Simulation summary

formula; system; theory; remark; result
amorphous SiO2 with 4.1 OH/nm²; trimethylindium adsorbed, 10 Pa gas pressure, 1.45 nm² cell; transition-state theory on HSE06-D3(BJ)//r2SCAN+rVV10; "not checked against measurements; one patch of a glass that a learned potential made; the slab has a lower form"; log10 θeq of the intact molecule at 250 °C, neglecting reactions -7.1
a-Si3N4 with 4.3 NH2/nm² and 4.3 NH/nm²; "MoO2Cl2 adsorbed on a full inhibitor layer of pinacolborane (bound by HBpin + H* → BC6H12O2* + H2; 1.7 per nm²), less one molecule per cell,, 10 Pa gas pressure, 1.16 nm² cell"; transition-state theory on HSE06-D3(BJ)//r2SCAN+rVV10; "not checked against measurements; one patch of a glass that a learned potential made; the slab has a lower form; with estimated vibrations"; log10 θeq of the intact molecule at 400 °C, neglecting reactions -0.5
pristine Ru(0001); "(benzene)(1,3-cyclohexadiene)ruthenium adsorbed on a full inhibitor layer of butanethiol (bound by BuSH → C4H9S* + ½ H2; 5.7 per nm²), 10 Pa gas pressure, 1.57 nm² cell"; transition-state theory on rev-vdW-DF2//r2SCAN+rVV10; "not checked against measurements; with estimated vibrations"; log10 θeq of the intact molecule at 250 °C, neglecting reactions -10.2